First-principles data

Task: estimate the ωB97M-V//r2SCAN+rVV10 result for the reaction O-[C4H12NSi]* + Hf(MeCp)2Me(OMe) → O-Hf(MeCp)2(OMe)* + [C4H12NSi]Me (Hf(MeCp)2Me(OMe) = methoxo(methyl)bis(methylcyclopentadienyl)hafnium) at a full inhibitor layer of bis(dimethylamino)dimethylsilane (bound by SiMe2(NMe2)2 + H* → SiC4H12N* + C2H7N; 1.7 per nm²), less one molecule per cell, on amorphous HfO2 with 6.7 OH per nm² (1.19 nm² cell) (remark: not checked against measurements; an unconfirmed saddle; one patch of a glass that a learned potential made; other bonds change too).
Answer: transition-state level, with the zero of energy at the separated reactants 1.42 eV and activation barrier from the adsorbed state 2.98 eV

Task: estimate the r2SCAN result for one N atom replacing one O atom in amorphous In-Ga oxide (In:Ga atomic ratio 2:1) (charge +1, as N bonded to an O, with O bonded to Ga at 1.92 Å, Ga at 2.14 Å, and N bonded to Ga at 1.93 Å, Ga at 2.02 Å, In at 2.12 Å) (remark: a learned potential made the glass).
Answer: r(O–N) 1.527 angstrom, highest harmonic wavenumber of the defect with the host atoms frozen 805 cm-1, Bader charge on that O atom -0.88 e and Bader charge on that N atom -0.92 e

Q: What does optB88-vdW//rev-vdW-DF2 give for Al(acac)(CH3)2(ads) on Rh(111) (acac: acetylacetonate) (remark: the same calculation in rev-vdW-DF2 missed its lab check on binding energies; a bond is so stretched that an adsorbate may be little more than its pieces; some starts fell apart, so it may be short-lived)?
A: The Gibbs adsorption energy within the harmonic approximation at 200 °C and 10 Pa is -0.48 eV, the Gibbs adsorption energy within the harmonic approximation at 300 °C and 10 Pa is -0.14 eV and the Gibbs adsorption energy within the harmonic approximation at 400 °C and 10 Pa is 0.20 eV.

Q: What does optB88-vdW//rev-vdW-DF2 give for CH2CO* dissociation into CH2* and CO* on W(110) (remark: not checked against measurements)?
A: The ΔE of reaction with adsorbates at infinite separation is -0.04 eV.

Q: What does B2GP-PLYP-D3(BJ)//ωB97X-D3(BJ) give for bond scission in a free WO2(OH) molecule to form WO2 and OH (remark: not checked against measurements)?
A: The bond dissociation energy (BDE) at 0 K is 5.33 eV.

Q: What does transition-state theory on optB88-vdW//r2SCAN+rVV10 give for the reaction O-H* + butanal → O-(butanal·H)* on β-Si3N4(0001) with mixed OH/NH termination (6.0 and 6.0 groups per nm², respectively) (1.50 nm² periodic slab, gas held at 10 Pa) (remark: r2SCAN+rVV10 missed its lab check on sticking probabilities; an unconfirmed saddle; the slab has a lower form; with estimated vibrations)?
A: The Arrhenius activation energy of the reaction from the adsorbed state at 250 °C is 0.86 eV, the decadic logarithm of the rate coefficient in s⁻¹ for reaction out of the adsorbed state at 250 °C is 2.8, the base-10 logarithm of the reverse rate coefficient in s⁻¹ at 250 °C is 5.1 and the log10 of the site-normalized forward reaction rate in s⁻¹ at 250 °C, treating the reaction as irreversible is -2.5.

Task: estimate the LAK on r2SCAN geometries result for an O atom (bonded to 3 Ga; 3.58 Å from the defect) at an O vacancy (charge 0; the missing O was bonded to 4 Ga; nearest metals Ga at 1.8 Å, Ga at 2.1 Å, Ga at 2.3 Å, Ga at 2.3 Å and Ga at 3.2 Å) in a-InGaO (In:Ga = 1:2) (remark: such values missed their lab check; a learned potential made the glass).
Answer: ¹⁷O C_Q 5.75 MHz

Q: What does rev-vdW-DF2 give for Ru(hfac)(CO) adsorbed on Ru(0001) (hfac: hexafluoroacetylacetonate)?
A: The longest C–C bond in the adsorbed species is 1.54 angstrom and the r_max(C–F), adsorbate-internal bonds is 1.37 angstrom.